1. MgSiN2 in R-3m: PBEsol cell volume per atom 8.4 Å3/atom
2. (10-10)-oriented Hg3Cd4Te6I2 surface in #156: r2SCAN (remark: may be polar) surface energy γ 0.22 J m⁻²
3. Co4GeSi in #55, double counting: fixed, bands: pbesol, kelvin: 600: PBEsol+DMFT at 600 K with a fixed double counting, paramagnetic paramagnetic DMFT band gap 0.0 eV, DMFT mass renormalization 1.67, Sommerfeld coefficient γ per formula unit from DMFT 36.1 mJ/(mol K²), largest long-lived local moment along one axis in paramagnetic DMFT 0.57 μB, largest equal-time local moment ⟨m_z²⟩^(1/2) from dynamical mean-field theory (DMFT) 1.47 μB
4. U2TiC2 in #6: r2SCAN E_form -0.47 eV atom⁻¹
5. Sc3VO6 in #148: r2SCAN+U fit to orders, Monte Carlo Curie temperature T_C by total-energy mapping 1.0 K
6. NH4FeMo2O8 in Pnma: r2SCAN+U E_form -1.45 eV atom⁻¹
7. MoRe2Si in #225: PBEsol density ρ 14.68 g/cm^3, energy relative to competing phases 257 meV/atom, density of states at the Fermi level 0.74 per eV per atom
8. CaZnSn2 in #156: r2SCAN E_form -0.43 eV atom⁻¹
9. K3SmSb2 in #72: HSE06 (remark: 4f levels left out) calculated minimum direct band gap 1.81 eV, calculated electronic band gap E_g with SOC included 1.71 eV
10. (301)-oriented GaVO4 surface in #82: r2SCAN (remark: may be polar) surface energy γ 0.82 J m⁻²
11. InCrMo2O6 in #146: r2SCANh calculated band-gap energy 2.55 eV
12. CsK2NaGe2Si2 in Pnma: r2SCANh cell volume per atom 33.2 Å3/atom
13. Zr4Ru in #87: r2SCAN E_form -0.27 eV atom⁻¹
14. RuPoBr6 in #8: r2SCAN+rVV10 (remark: the magnetic order is undecided) maximum local magnetic moment 0.95 μB, μ_0M_s 0.05 T, energy change from FM to the most stable non-FM ordering 0.0 meV per magnetic atom
15. Ga7B3 in #12: r2SCAN energy relative to competing phases 94 meV/atom, cohesive energy E_c 3.75 eV atom⁻¹, density of states at the Fermi level 0.18 per eV per atom
16. cubic BaF2: AFQMC on cohesion (against r2SCAN) auxiliary-field quantum Monte Carlo correction to the cohesive energy -0.09 eV atom⁻¹
17. TlGeSe3 in #2: r2SCAN calculated minimum direct band gap 1.38 eV
18. rock salt CrS: r2SCAN maximum local magnetic moment 3.46 μB, μ_0M_s 0.00 T, magnitude of the spin polarisation P at the Fermi energy 0.00 %, energy change from FM to the most stable non-FM ordering -72 meV per magnetic atom [expt.: CrS (C2/c): ordered moment 3.4 μB (for Cr, 77 K)]
19. MgZnBeS3 in #9: r2SCAN+rVV10 net magnetic moment μ 0.00 Bohr magnetons per atom
20. PbPtSe in #198: r2SCAN cell volume per atom 22.2 Å3/atom
21. ScIrB2 in Pnma, no spin: r2SCAN cell volume per atom 11.3 Å3/atom
22. HfMnB4 in #191: r2SCAN net magnetic moment μ 0.00 Bohr magnetons per atom
23. Co7Ge in Im-3m: r2SCAN energy of antiparallel relative to parallel spins with identical cell and atomic positions 140.1 meV per magnetic atom, Δ(E_AFM − E_FM) per +1% volumetric strain -1.18 meV per magnetic atom, relative volume difference between parallel and antiparallel spin alignments (parallel minus antiparallel) -0.74 %, FM/AFM ratio of local magnetic moment magnitudes 1.03
24. Zr3Co in #63: PBEsol net magnetic moment μ 0.00 Bohr magnetons per atom